Simulation summary

With r²SCAN, we obtain for a H interstitial complexed with a Li atom occupying a Ga lattice site in monoclinic Ga2O3 (4-coordinate Ga site, mean Ga–O bond length 1.84 Å, spin-only moments 1 μB (charge +2) and 2 μB (charge +1)) (remark: the same atoms are lower as another defect; one charge would lose its carrier to a band; this method missed its lab check) an ε(+1/+2) − Ev of -0.50 eV and an Ec − ε(+1/+2) of 3.53 eV.
Calculations on an Er atom occupying an Al lattice site in α-AlF3 with r2SCAN with HSE06 band edges + a polaron self-interaction correction (remark: the host's gap may be too narrow; 4f levels left out) yield an ε(0/+1) − Ev of 1.85 eV and an Ec − ε(0/+1) of 8.67 eV.
Calculations on a Ga vacancy complexed with a N atom occupying an As lattice site in zinc-blende GaAs (F-43m, no. 216) (ground-state structure at each charge state q) with HSE06 (remark: the spin is unsure) yield an ε(-2/-1) − Ev of 0.44 eV, a pressure coefficient of ε(-1/-2) − EV of -2 meV/GPa and a d[EC − ε(-1/-2)]/dP of 120 meV/GPa.
With r²SCAN, we obtain for a substitutional C atom complexed with a substitutional As atom in diamond-cubic Ge (Fd-3m, no. 227) (N↑ − N↓ equivalent to 1 μB at q = 0 and 0 μB at q = -1) (remark: the pair isn't bound at some charges; this method missed its lab check) an ε(-1/0) − Ev of 0.40 eV and an Ec − ε(-1/0) of 0.05 eV.
With r²SCAN, we obtain for a Cl atom occupying a C lattice site complexed with antisite C on the Si sublattice in 4H-SiC (at the h site of C and the k site of Si, spin moment 1 μB in charge state 0 and 0 μB in charge state -1) (remark: the same atoms are lower as another defect; depends on the cell's size; this method missed its lab check) an ε(-1/0) − Ev of 2.50 eV and an Ec − ε(-1/0) of 0.10 eV.
Calculations on As on O's site in alpha-Al2O3 (R-3c) (net spin 0 μB at charge +3 and 1 μB at charge +2, in a metastable form at charge +3) with HISS (remark: it has rearranged away from the named sites; one charge is never the lowest (negative U); this method missed its lab check) yield an ε(+2/+3) − Ev of 3.63 eV and an Ec − ε(+2/+3) of 5.82 eV.
With r²SCAN, we obtain for N on O's site in HfSiO4 (I41/amd) (net spin 0 μB at charge +1 and 1 μB at charge 0) (remark: one charge is never the lowest (negative U); the same atoms are lower as another defect; the spin is unsure; this method missed its lab check) an ε(0/+1) − Ev of 0.36 eV and an Ec − ε(0/+1) of 5.63 eV.
With r2SCAN+rVV10 with HSE06 band edges + a polaron self-interaction correction, we obtain for a Sc atom occupying a Cd lattice site in cubic ordered Mg0.75Cd0.25Te (P-43m, no. 215) (alloy with an ordered atomic arrangement) (remark: spin-orbit coupling matters here, and is left out; less sure for a partly filled d or f shell; the host's gap may be too narrow; this method missed its lab check) an ε(0/+1) − Ev of 1.90 eV and an Ec − ε(0/+1) of 0.86 eV.
With r2SCAN with HSE06 band edges, we obtain for Ce on Al's site in Al7BN8 (Cm) (an ordered alloy, on the 4b site with 4 N neighbours at a mean 1.90 Å) (remark: less sure for a partly filled d or f shell; the host's gap may be too narrow; not checked against measurements) an ε(+1/+2) − Ev of 0.58 eV, an Ec − ε(+1/+2) of 4.50 eV, an ε(0/+1) − Ev of 3.05 eV, an Ec − ε(0/+1) of 2.03 eV, an ε(-1/0) − Ev of 4.48 eV and an Ec − ε(-1/0) of 0.61 eV.
Calculations on an O vacancy complexed with a F atom occupying an O lattice site in α-quartz SiO2 (M_tot = 0 μ_B at q = +3, M_tot = 1 μ_B at q = +2, metastable state at q = +3) with DD-r2SCAN (remark: one charge is never the lowest (negative U); the pair isn't bound at some charges; an unsure charge correction) yield an ε(+2/+3) − Ev of 2.54 eV and an Ec − ε(+2/+3) of 8.04 eV.
With HSE06, we obtain for a F atom occupying an O lattice site in bromellite (BeO) (N↑ − N↓ equivalent to 0 μB at q = +1 and 1 μB at q = 0) (remark: one charge is never the lowest (negative U)) an ε(0/+1) − Ev of 8.21 eV and an Ec − ε(0/+1) of 1.35 eV.
Calculations on Re on In's site in zinc-blende InP (F-43m) (net spin 2 μB at charge +2 and 1 μB at charge +1) with HISS (remark: this method missed its lab check) yield an ε(+1/+2) − Ev of 0.28 eV and an Ec − ε(+1/+2) of 1.45 eV.
With HSE06, we obtain for a Te interstitial in zinc-blende CdTe (F-43m, no. 216) (N↑ − N↓ equivalent to 0 μB at q = +2 and 1 μB at q = +1) (remark: the same atoms are lower as another defect) an ε(+1/+2) − Ev of 0.10 eV and an Ec − ε(+1/+2) of 1.41 eV.
Calculations on a Pd interstitial in cubic ordered ZnSe0.25S0.75 (P-43m, no. 215) (alloy with an ordered atomic arrangement) with G0W0 from r2SCAN + r2SCAN relaxation energies (remark: a lower state may be missing; less sure for a partly filled d or f shell; the host's gap may be too narrow; not converged with the cell's size; not checked against measurements) yield an ε(0/+1) − Ev of 1.12 eV.
Calculations on a Cr atom occupying a B lattice site in cubic BN (F-43m, no. 216) (N↑ − N↓ equivalent to 3 μB at q = 0 and 4 μB at q = -1) with DD-r2SCAN yield an ε(-1/0) − Ev of 4.71 eV and an Ec − ε(-1/0) of 1.96 eV.
With r2SCAN with HSE06 band edges, we obtain for interstitial O in InAl3As4 (P-43m) (an ordered alloy) (remark: a lower state may be missing) an ε(-2/0) − Ev of 0.91 eV and an Ec − ε(-2/0) of 1.24 eV.